Within r2SCAN meta-GGA, the (31-2) face of Fe3Ge4 (C2/m) (Ge termination above Fe) is found to have a change in distance of the outermost Ge atoms from the slab midplane on relaxation of -0.01 Å.
The (001) surface of beta-FeSe (P4/nmm) (ending in Se over 2 Fe) was studied in r²SCAN+rVV10, where its change in distance of the outermost Se atoms from the slab midplane on relaxation equals 0.01 Å.
The (010) surface of Ca2ZrSi4O12 (P21/m) (ending in half a plane of CaZr over 2 O) was studied in r2SCAN meta-GGA, where its change in distance of the outermost Ca atoms from the slab midplane on relaxation equals -1.51 Å and its change in distance of the outermost Zr atoms from the slab midplane on relaxation equals -0.69 Å.
Within r2SCAN meta-GGA, the (10-10) face of Ta4Sr5O15 (P-3c1) (O termination above Sr2TaO2) is found to have a change in distance of the outermost O atoms from the slab midplane on relaxation of 0.45 Å.
Within r²SCAN+U, the (110) face of VTaO4 (C2/m) (O termination above O and V) is found to have a change in distance of the outermost O atoms from the slab midplane on relaxation of -0.03 Å.
Within r2SCAN meta-GGA, the (10-11) face of Fe6ZrGe4 (R-3m) (a half layer of Zr termination above Fe) is found to have a change in distance of the outermost Zr atoms from the slab midplane on relaxation of -0.36 Å.
Within r²SCAN+rVV10, the (112) surface of MgZnSe2 (P-4m2) (ending in MgZnSe2 over MgZnSe2) is found to have a change in distance of the outermost Se atoms from the slab midplane on relaxation of 0.15 Å, a change in distance of the outermost Mg atoms from the slab midplane on relaxation of -0.40 Å and a change in distance of the outermost Zn atoms from the slab midplane on relaxation of -0.50 Å.
The (001) face of AuNi2Y2 (Cmmm) (a half layer of Y termination above Ni2Au) was studied in r2SCAN meta-GGA, where its change in distance of the outermost Y atoms from the slab midplane on relaxation equals -0.28 Å.
Within r2SCAN meta-GGA, the (110) face of Pd3YS4 (Pm-3n) (a half layer of PdS2 termination above Pd) is found to have a change in distance of the outermost Pd atoms from the slab midplane on relaxation of -0.29 Å and a change in distance of the outermost S atoms from the slab midplane on relaxation of -0.17 Å.
The (100) face of AlSr2BaO4F (I4/mcm) (Sr termination above 2 O) was studied in r2SCAN meta-GGA, where its change in distance of the outermost Sr atoms from the slab midplane on relaxation equals -0.08 Å.
Within r²SCAN+U, the (11-20) face of rubidium nickel chloride (P63/mmc) (Cl termination above RbNiCl) is found to have a change in distance of the outermost Cl atoms from the slab midplane on relaxation of -0.10 Å.
The (110) face of La5Si3N9 (Cmce) (a half layer of La4N4 termination above La) was studied in r2SCAN meta-GGA, where its change in distance of the outermost La atoms from the slab midplane on relaxation equals -0.20 Å.
Within r²SCAN+U, the (011) face of TiKCs2F6 (Immm) (a half layer of K termination above Cs) (remark: The ionisation energy lies outside the usual range, so it may be wrong) is found to have a change in distance of the outermost K atoms from the slab midplane on relaxation of -0.09 Å.
Within r2SCAN meta-GGA, the (110) face of ZnAg2SiO4 (I-4) (a half layer of AgZn termination above O) is found to have a change in distance of the outermost Ag atoms from the slab midplane on relaxation of -0.68 Å and a change in distance of the outermost Zn atoms from the slab midplane on relaxation of -1.11 Å.
Within r2SCAN meta-GGA, the (100) surface of Zr4N3 (C2/m) (ending in half a plane of N over 2 Zr) is found to have a change in distance of the outermost N atoms from the slab midplane on relaxation of -0.25 Å.
Within r2SCAN meta-GGA, the (001) face of PtCo (Pmma) (Co termination above Pt) is found to have a change in distance of the outermost Co atoms from the slab midplane on relaxation of -0.20 Å.